Simulation summary

r2SCAN predicts that LiMoSe2 [F-43m] has a density of 6.18 g/cm³ and a cohesive energy of 3.93 eV/atom.
r²SCAN+D4 gives SiHIF₂ [P1̄] a density of 3.03 g/cm³.
r2SCAN gives AgMgO2 [P42/mmc] a density of 5.13 g/cm³, an energy above competing phases of 105 meV/atom and a cohesive energy of 4.02 eV/atom.
r2SCAN gives tetragonal double perovskite Sr₂CdWO₆ a density of 6.91 g/cm³, an energy above competing phases of 17 meV/atom and a cohesive energy of 5.58 eV/atom.
r2SCAN gives LaRuSi₂ [P2₁/m] a density of 6.43 g/cm³, an energy above competing phases of -25 meV/atom and a states at Fermi level of 0.42 per eV per atom.
r²SCAN+rVV10 predicts that NaMn₂CrO₆ [P6₃/mcm] has a density of 3.92 g/cm³, an energy above competing phases of 26 meV/atom and a cohesive energy of 5.06 eV/atom.
r2SCAN gives ScRe₃Si₈ [P4/mmm] a density of 8.53 g/cm³, an energy above competing phases of 200 meV/atom, a cohesive energy of 5.57 eV/atom and a states at Fermi level of 0.34 per eV per atom.
r2SCAN predicts that LuBeGe [P6₃/mmc] has a density of 8.47 g/cm³, a cohesive energy of 4.68 eV/atom and a states at Fermi level of 0.35 per eV per atom.
r2SCAN predicts that Ti3CuP2 [Pmc21] has a density of 5.33 g/cm³, an energy above competing phases of 80 meV/atom, a cohesive energy of 5.10 eV/atom and a states at Fermi level of 0.51 per eV per atom.
r²SCAN+rVV10 gives Tl4Au5Te4 [C2/m] a density of 10.17 g/cm³, a cohesive energy of 3.14 eV/atom and a states at Fermi level of 0.197 per eV per atom.
r2SCAN predicts that NbVBC [Cmcm] has a density of 6.74 g/cm³, an energy above competing phases of 28 meV/atom, a cohesive energy of 6.98 eV/atom and a states at Fermi level of 0.45 per eV per atom.
r2SCAN predicts that Fe₂O(AsO₄) [I4₁/amd] has a density of 4.58 g/cm³, an energy above competing phases of 56 meV/atom, a cohesive energy of 4.78 eV/atom and a states at Fermi level of 0.12 per eV per atom.
r2SCAN gives PtRh₂O₄ [Pmmn] a density of 9.51 g/cm³, an energy above competing phases of 118 meV/atom, a cohesive energy of 4.69 eV/atom and a states at Fermi level of 0.44 per eV per atom.
r2SCAN gives MnPd2 [Immm] a density of 9.97 g/cm³, a cohesive energy of 4.22 eV/atom and a states at Fermi level of 0.37 per eV per atom.
r²SCAN+U gives LiPb₂FeO₄ [C2] a density of 7.34 g/cm³ and an energy above competing phases of 206 meV/atom.
PBE predicts that strontium triarsenide [C2/m] has a density of 5.04 g/cm³, an energy above competing phases of -33 meV/atom, a cohesive energy of 3.24 eV/atom and a states at Fermi level of 0.10 per eV per atom.
r2SCAN predicts that Mg₂NiRu₃Sn₂ [P4̄m2] has a density of 8.82 g/cm³, an energy above competing phases of 12 meV/atom, a cohesive energy of 4.36 eV/atom and a states at Fermi level of 0.51 per eV per atom.
r²SCAN+rVV10 predicts that NaNi₂AlO₆ [P2/m] has a density of 3.96 g/cm³ and a cohesive energy of 4.94 eV/atom.
PBEsol gives CaBiF₆ [P4₂/m] a density of 5.47 g/cm³ and a states at Fermi level of 0.29 per eV per atom.
r2SCAN gives Rb₂BaPo₂ [P3̄m1] a density of 4.81 g/cm³, an energy above competing phases of 68 meV/atom and a cohesive energy of 2.91 eV/atom.
rev-vdW-DF2 predicts that TlPaOBr₄ [C2/m] has a density of 5.95 g/cm³ and an energy above competing phases of -22 meV/atom.
r²SCAN+rVV10 gives CsInSb₂ [C2/m] a density of 5.28 g/cm³, an energy above competing phases of 16 meV/atom and a cohesive energy of 2.70 eV/atom.
r2SCAN predicts that aluminium monoxycarbide [P6̄m2] has a density of 3.26 g/cm³ and a cohesive energy of 5.77 eV/atom. In experiments on Al2CO (wurtzite, P63mc), the density is 3.09 g/cm³ (X-ray density).
r2SCAN predicts that AgSnF₈ [C2] has a density of 4.69 g/cm³, an energy above competing phases of 56 meV/atom and a cohesive energy of 3.04 eV/atom.